Computed values

Crystal & Symmetry & Case & Functional & Remark & Result \\
\hline
Mg3MnO2(BO3)2 & No. 12 & - & r²SCAN+U & - & Curie temperature T_C 11 K; mean-field ordering temperature 68 K; Curie-Weiss temperature θ_CW 68 K \\
BaAu2O4 & No. 88 & Ba self-interstitial, chemical potentials set by the host's decomposition products & r²SCAN with HSE06 band edges & further charges may be stable & defect formation energy ΔH_D,q (q = +2, E_F = E_V) 2.40 eV; defect formation energy ΔH_D,q (q = +1, E_F = E_V) 4.26 eV; defect formation energy ΔH_D,q (q = 0, E_F = E_V) 5.50 eV \\
Pd15AuSn4 & P4/mmm & - & r2SCAN & - & V_zz at the Au nucleus 2.36 ×10²¹ V/m²; asymmetry parameter of the electric field gradient at Au 0.00; magnitude of the Au quadrupole coupling constant 31.2 MHz; highest Au NQR frequency 15.6 MHz \\
AuCl3 & No. 14 & - & r²SCAN+rVV10 & - & V_zz at the Au nucleus -6.40 ×10²¹ V/m²; asymmetry parameter of the electric field gradient at Au 0.90; magnitude of the Au quadrupole coupling constant 84.7 MHz; highest Au NQR frequency 47.7 MHz \\
Ca3F7 & C2/m & - & r2SCAN & - & one-dimensional rms displacement of Ca atoms at 0 K 0.049 Å; one-dimensional rms displacement of F atoms at 0 K 0.065 Å \\
CoAu2Sn6 & No. 14 & gold-197 Mössbauer spectra & r2SCAN & - & ΔE_Q(Au) 1.06 mm/s; V_zz at the Au nucleus 9.06 ×10²¹ V/m² \\
non-crystalline Sb0.36Se0.64 & - & - & r²SCAN+rVV10 & - & average coordination number Z 2.435 \\
Ta2Ru3Sn & No. 47 & - & r2SCAN & - & tin 5p occupation number per atom 2.6; normalized first moment of the occupied Sn 5p projected density of states about E_F -4.80 eV \\